{"formula": "Co-decorated Σ3(112)/[1-10] STGB in fcc-Ir", "case": "substituting for Ir, 2.76 solute atoms per nm²", "xc": "DFT-PBEsol", "remark": "the functionals differ on the solute's moment", "magnetic moment of the Co solute [μB]": 1.28}
{"formula": "Co at the Σ3 (111)[1-10] symmetric tilt grain boundary (coherent twin) in fcc Rh", "case": "substituting for Rh, 5.33 solute atoms per nm²", "xc": "DFT-PBEsol", "magnetic moment of the Co solute [μB]": 1.72}